| Compound | Space group | Method | Density of states within about 0.4 eV of the Fermi level [states/eV per atom] |
|---|---|---|---|
| ordered HfS₀.₄Se₁.₂Te₀.₄ | P3m1 | rVV10 | 0.222 |